Simulation summary

[HSE06+SOC] orthorhombic ruthenium sesquisilicide, n-type carriers: 600 K Seebeck coefficient when doped to 1e+18 carriers per cubic centimeter = -653 uV/K, 600 K Seebeck coefficient when doped to 1e+19 carriers per cubic centimeter = -455 uV/K, 600 K Seebeck coefficient when doped to 1e+20 carriers per cubic centimeter = -260 uV/K, 600 K Seebeck coefficient when doped to 1e+21 carriers per cubic centimeter = -84 uV/K
[HSE06+SOC] ZnGaAlTeSe3 (P1), electrons: 600 K Seebeck coefficient when doped to 1e+18 carriers per cubic centimeter = -451 uV/K, 600 K Seebeck coefficient when doped to 1e+19 carriers per cubic centimeter = -272 uV/K, 600 K Seebeck coefficient when doped to 1e+20 carriers per cubic centimeter = -153 uV/K, 600 K Seebeck coefficient when doped to 1e+21 carriers per cubic centimeter = -75 uV/K
[r2SCAN+SOC] MgGa2SiN4 (I-42m), holes: 600 K Seebeck coefficient when doped to 1e+18 carriers per cubic centimeter = 765 uV/K, 600 K Seebeck coefficient when doped to 1e+19 carriers per cubic centimeter = 567 uV/K, 600 K Seebeck coefficient when doped to 1e+20 carriers per cubic centimeter = 375 uV/K, 600 K Seebeck coefficient when doped to 1e+21 carriers per cubic centimeter = 210 uV/K
[r2SCAN+SOC] LiSbF4 (P213), electrons: 600 K Seebeck coefficient when doped to 1e+18 carriers per cubic centimeter = -805 uV/K, 600 K Seebeck coefficient when doped to 1e+19 carriers per cubic centimeter = -606 uV/K, 600 K Seebeck coefficient when doped to 1e+20 carriers per cubic centimeter = -408 uV/K, 600 K Seebeck coefficient when doped to 1e+21 carriers per cubic centimeter = -206 uV/K
[HSE06+SOC] AgSn2As3 (Cc), electrons: 600 K Seebeck coefficient when doped to 1e+18 carriers per cubic centimeter = -47 uV/K, 600 K Seebeck coefficient when doped to 1e+19 carriers per cubic centimeter = -118 uV/K, 600 K Seebeck coefficient when doped to 1e+20 carriers per cubic centimeter = -102 uV/K
[r2SCAN+SOC] calcium zinc molybdenum oxide (Ca2ZnMoO6) (P2_1/c), p-type conduction: 600 K Seebeck coefficient when doped to 1e+18 carriers per cubic centimeter = 844 uV/K, 600 K Seebeck coefficient when doped to 1e+19 carriers per cubic centimeter = 646 uV/K, 600 K Seebeck coefficient when doped to 1e+20 carriers per cubic centimeter = 448 uV/K, 600 K Seebeck coefficient when doped to 1e+21 carriers per cubic centimeter = 253 uV/K
[r2SCAN+SOC] BiGeTe3 (P-31m), holes (remark: The undoped crystal's own electrons and holes change the coefficient by 10 μV/K or more up to 10¹⁸ per cm³ at 300 K, up to 10¹⁹ at 600 K and up to 10²⁰ at 900 K, and the second set's often at heavier doping and lower temperature too. Those values, of which some even have their sign reversed, hang on the gap, and on giving electrons and holes the same relaxation time. r2SCAN usually makes a gap too narrow. HSE06 gives these bands a gap of 0.08 eV): 600 K Seebeck coefficient when doped to 1e+18 carriers per cubic centimeter = -40 uV/K, 600 K Seebeck coefficient when doped to 1e+19 carriers per cubic centimeter = 171 uV/K, 600 K Seebeck coefficient when doped to 1e+20 carriers per cubic centimeter = 184 uV/K, 600 K Seebeck coefficient when doped to 1e+21 carriers per cubic centimeter = 71 uV/K
[HSE06+SOC] Sr3GeO (Imma), n-type carriers: 600 K Seebeck coefficient when doped to 1e+18 carriers per cubic centimeter = -467 uV/K, 600 K Seebeck coefficient when doped to 1e+19 carriers per cubic centimeter = -280 uV/K, 600 K Seebeck coefficient when doped to 1e+20 carriers per cubic centimeter = -118 uV/K
[HSE06+SOC] AgAlGeSe4 (I-4), electrons: 600 K Seebeck coefficient when doped to 1e+18 carriers per cubic centimeter = -545 uV/K, 600 K Seebeck coefficient when doped to 1e+19 carriers per cubic centimeter = -349 uV/K, 600 K Seebeck coefficient when doped to 1e+20 carriers per cubic centimeter = -174 uV/K, 600 K Seebeck coefficient when doped to 1e+21 carriers per cubic centimeter = -80 uV/K
[HSE06+SOC] strontium palladium fluoride (SrPdF4) (I4/mcm), n-type carriers: 600 K Seebeck coefficient when doped to 1e+18 carriers per cubic centimeter = -744 uV/K, 600 K Seebeck coefficient when doped to 1e+19 carriers per cubic centimeter = -545 uV/K, 600 K Seebeck coefficient when doped to 1e+20 carriers per cubic centimeter = -349 uV/K, 600 K Seebeck coefficient when doped to 1e+21 carriers per cubic centimeter = -164 uV/K
[r2SCAN+SOC] strontium metatantalate (P-31m), n-type carriers: 600 K Seebeck coefficient when doped to 1e+18 carriers per cubic centimeter = -805 uV/K, 600 K Seebeck coefficient when doped to 1e+19 carriers per cubic centimeter = -607 uV/K, 600 K Seebeck coefficient when doped to 1e+20 carriers per cubic centimeter = -410 uV/K, 600 K Seebeck coefficient when doped to 1e+21 carriers per cubic centimeter = -222 uV/K
[r2SCAN+SOC] AgC3N2H6S (P-1), p-type conduction: 600 K Seebeck coefficient when doped to 1e+18 carriers per cubic centimeter = 771 uV/K, 600 K Seebeck coefficient when doped to 1e+19 carriers per cubic centimeter = 572 uV/K, 600 K Seebeck coefficient when doped to 1e+20 carriers per cubic centimeter = 374 uV/K, 600 K Seebeck coefficient when doped to 1e+21 carriers per cubic centimeter = 179 uV/K
[r2SCAN+SOC] pre-perovskite lead titanate (I4/m), n-type carriers: 600 K Seebeck coefficient when doped to 1e+18 carriers per cubic centimeter = -616 uV/K, 600 K Seebeck coefficient when doped to 1e+19 carriers per cubic centimeter = -418 uV/K, 600 K Seebeck coefficient when doped to 1e+20 carriers per cubic centimeter = -226 uV/K, 600 K Seebeck coefficient when doped to 1e+21 carriers per cubic centimeter = -58 uV/K
[r2SCAN+SOC] InSeF (C2/m), p-type conduction: 600 K Seebeck coefficient when doped to 1e+18 carriers per cubic centimeter = 661 uV/K, 600 K Seebeck coefficient when doped to 1e+19 carriers per cubic centimeter = 463 uV/K, 600 K Seebeck coefficient when doped to 1e+20 carriers per cubic centimeter = 268 uV/K, 600 K Seebeck coefficient when doped to 1e+21 carriers per cubic centimeter = 87 uV/K
[r2SCAN+SOC] marcasite-type osmium ditelluride, n-type carriers (remark: The undoped crystal's own electrons and holes change the coefficient by 10 μV/K or more up to 10¹⁹ per cm³ at 900 K, and the second set's often at heavier doping and lower temperature too. Those values hang on the gap, and on giving electrons and holes the same relaxation time. r2SCAN usually makes a gap too narrow. HSE06 gives these bands a gap of 1.07 eV): 600 K Seebeck coefficient when doped to 1e+18 carriers per cubic centimeter = -547 uV/K, 600 K Seebeck coefficient when doped to 1e+19 carriers per cubic centimeter = -355 uV/K, 600 K Seebeck coefficient when doped to 1e+20 carriers per cubic centimeter = -178 uV/K, 600 K Seebeck coefficient when doped to 1e+21 carriers per cubic centimeter = -106 uV/K
[r2SCAN+SOC] barium hafnium oxide (Ba4Hf3O10) (I4/mmm), p-type conduction: 600 K Seebeck coefficient when doped to 1e+18 carriers per cubic centimeter = 831 uV/K, 600 K Seebeck coefficient when doped to 1e+19 carriers per cubic centimeter = 633 uV/K, 600 K Seebeck coefficient when doped to 1e+20 carriers per cubic centimeter = 434 uV/K, 600 K Seebeck coefficient when doped to 1e+21 carriers per cubic centimeter = 235 uV/K
[r2SCAN+SOC] magnesium hafnium nitride (MgHfN2) (R-3m), n-type carriers: 600 K Seebeck coefficient when doped to 1e+18 carriers per cubic centimeter = -582 uV/K, 600 K Seebeck coefficient when doped to 1e+19 carriers per cubic centimeter = -384 uV/K, 600 K Seebeck coefficient when doped to 1e+20 carriers per cubic centimeter = -196 uV/K, 600 K Seebeck coefficient when doped to 1e+21 carriers per cubic centimeter = -61 uV/K
[HSE06+SOC] Ag2CdGeS4 (Pna2_1), p-type conduction: 600 K Seebeck coefficient when doped to 1e+18 carriers per cubic centimeter = 688 uV/K, 600 K Seebeck coefficient when doped to 1e+19 carriers per cubic centimeter = 490 uV/K, 600 K Seebeck coefficient when doped to 1e+20 carriers per cubic centimeter = 295 uV/K, 600 K Seebeck coefficient when doped to 1e+21 carriers per cubic centimeter = 125 uV/K
[r2SCAN+SOC] normal spinel magnesium aluminate, n-type carriers: 600 K Seebeck coefficient when doped to 1e+18 carriers per cubic centimeter = -464 uV/K, 600 K Seebeck coefficient when doped to 1e+19 carriers per cubic centimeter = -269 uV/K, 600 K Seebeck coefficient when doped to 1e+20 carriers per cubic centimeter = -104 uV/K
[r2SCAN+SOC] Ba3P3N7 (P2/c), n-type carriers: 600 K Seebeck coefficient when doped to 1e+18 carriers per cubic centimeter = -720 uV/K, 600 K Seebeck coefficient when doped to 1e+19 carriers per cubic centimeter = -522 uV/K, 600 K Seebeck coefficient when doped to 1e+20 carriers per cubic centimeter = -324 uV/K, 600 K Seebeck coefficient when doped to 1e+21 carriers per cubic centimeter = -130 uV/K
[r2SCAN+SOC] InAl3As4 (P-43m), electrons: 600 K Seebeck coefficient when doped to 1e+18 carriers per cubic centimeter = -591 uV/K, 600 K Seebeck coefficient when doped to 1e+19 carriers per cubic centimeter = -394 uV/K, 600 K Seebeck coefficient when doped to 1e+20 carriers per cubic centimeter = -210 uV/K, 600 K Seebeck coefficient when doped to 1e+21 carriers per cubic centimeter = -80 uV/K
[HSE06+SOC] low albite (NaAlSi3O8), n-type carriers: 600 K Seebeck coefficient when doped to 1e+18 carriers per cubic centimeter = -492 uV/K, 600 K Seebeck coefficient when doped to 1e+19 carriers per cubic centimeter = -296 uV/K, 600 K Seebeck coefficient when doped to 1e+20 carriers per cubic centimeter = -122 uV/K
[HSE06+SOC] barium magnesium silicide (BaMg2Si2) (I4/mmm), n-type carriers: 600 K Seebeck coefficient when doped to 1e+18 carriers per cubic centimeter = 8 uV/K, 600 K Seebeck coefficient when doped to 1e+19 carriers per cubic centimeter = 8 uV/K, 600 K Seebeck coefficient when doped to 1e+20 carriers per cubic centimeter = 5 uV/K, 600 K Seebeck coefficient when doped to 1e+21 carriers per cubic centimeter = -37 uV/K
[r2SCAN+SOC] orthorhombic Y2TiO5 (Pnma), electrons: 600 K Seebeck coefficient when doped to 1e+18 carriers per cubic centimeter = -717 uV/K, 600 K Seebeck coefficient when doped to 1e+19 carriers per cubic centimeter = -519 uV/K, 600 K Seebeck coefficient when doped to 1e+20 carriers per cubic centimeter = -321 uV/K, 600 K Seebeck coefficient when doped to 1e+21 carriers per cubic centimeter = -128 uV/K
[HSE06+SOC] Cu3TaTeSe2S (Cm), p-type conduction: 600 K Seebeck coefficient when doped to 1e+18 carriers per cubic centimeter = 520 uV/K, 600 K Seebeck coefficient when doped to 1e+19 carriers per cubic centimeter = 326 uV/K, 600 K Seebeck coefficient when doped to 1e+20 carriers per cubic centimeter = 162 uV/K, 600 K Seebeck coefficient when doped to 1e+21 carriers per cubic centimeter = 87 uV/K
[HSE06+SOC] CuAlTeSe (Cc), n-type carriers: 600 K Seebeck coefficient when doped to 1e+18 carriers per cubic centimeter = -353 uV/K, 600 K Seebeck coefficient when doped to 1e+19 carriers per cubic centimeter = -176 uV/K, 600 K Seebeck coefficient when doped to 1e+20 carriers per cubic centimeter = -116 uV/K
[HSE06+SOC] rubidium hexachloroplatinate (Fm-3m), n-type carriers: 600 K Seebeck coefficient when doped to 1e+18 carriers per cubic centimeter = -630 uV/K, 600 K Seebeck coefficient when doped to 1e+19 carriers per cubic centimeter = -433 uV/K, 600 K Seebeck coefficient when doped to 1e+20 carriers per cubic centimeter = -240 uV/K, 600 K Seebeck coefficient when doped to 1e+21 carriers per cubic centimeter = -82 uV/K
[HSE06+SOC] Ca2ZrTiGe2O10 (P-1), n-type carriers: 600 K Seebeck coefficient when doped to 1e+18 carriers per cubic centimeter = -718 uV/K, 600 K Seebeck coefficient when doped to 1e+19 carriers per cubic centimeter = -520 uV/K, 600 K Seebeck coefficient when doped to 1e+20 carriers per cubic centimeter = -324 uV/K, 600 K Seebeck coefficient when doped to 1e+21 carriers per cubic centimeter = -138 uV/K
[HSE06+SOC] scandium tin telluride (Sc2SnTe4) (C2/m), p-type conduction: 600 K Seebeck coefficient when doped to 1e+18 carriers per cubic centimeter = -5 uV/K, 600 K Seebeck coefficient when doped to 1e+19 carriers per cubic centimeter = 235 uV/K, 600 K Seebeck coefficient when doped to 1e+20 carriers per cubic centimeter = 122 uV/K
[HSE06+SOC] barium lanthanum indium sulfide (BaLa2In2S7) (Pbam), p-type conduction: 600 K Seebeck coefficient when doped to 1e+18 carriers per cubic centimeter = 642 uV/K, 600 K Seebeck coefficient when doped to 1e+19 carriers per cubic centimeter = 446 uV/K, 600 K Seebeck coefficient when doped to 1e+20 carriers per cubic centimeter = 266 uV/K, 600 K Seebeck coefficient when doped to 1e+21 carriers per cubic centimeter = 133 uV/K
[r2SCAN+SOC] TeSeO4 (Cc), n-type carriers: 600 K Seebeck coefficient when doped to 1e+18 carriers per cubic centimeter = -669 uV/K, 600 K Seebeck coefficient when doped to 1e+19 carriers per cubic centimeter = -470 uV/K, 600 K Seebeck coefficient when doped to 1e+20 carriers per cubic centimeter = -273 uV/K, 600 K Seebeck coefficient when doped to 1e+21 carriers per cubic centimeter = -93 uV/K
[HSE06+SOC] antiperovskite Mg3AsN (Pm-3m), p-type conduction: 600 K Seebeck coefficient when doped to 1e+18 carriers per cubic centimeter = 561 uV/K, 600 K Seebeck coefficient when doped to 1e+19 carriers per cubic centimeter = 365 uV/K, 600 K Seebeck coefficient when doped to 1e+20 carriers per cubic centimeter = 186 uV/K, 600 K Seebeck coefficient when doped to 1e+21 carriers per cubic centimeter = 85 uV/K